{"compound": "amorphous Si3N4 with 4.3 NH2 and 4.3 NH per nm²", "system": "reaction N-H* + MoO2Cl2 → N-MoO2Cl* + HCl at a full inhibitor layer of trichloro(propyl)silane (bound by Si(nPr)Cl3 + H* → SiC3H7Cl2* + HCl; 2.6 per nm²), less one molecule per cell,, 1.16 nm² cell", "method": "optB88-vdW//r2SCAN+rVV10", "remark": "not checked against measurements; from a constrained structure, not a true saddle; its edge-sharing tetrahedra may be unusually reactive; one patch of a glass that a learned potential made; the slab has a lower form", "TS energy relative to separated reactants [eV]": 0.32, "activation energy from the adsorbed state [eV]": 1.03}
{"compound": "hydrogenated amorphous silicon-carbon alloy (a-SiC:H) with 42 at.% H (model composition Si40C44H60)", "system": "reaction Si-Si + H2 → Si-H + H-Si of one molecule with one Si-Si bond, lowest found in a search over such bonds", "method": "rev-vdW-DF2 on r2SCAN+rVV10 geometries", "remark": "barely checked against measurements; the glass is a bond-switching model; probably about 0.2 eV too low, to judge by coupled cluster on molecules", "ETS (vs. free gas + empty glass) [eV]": 1.58}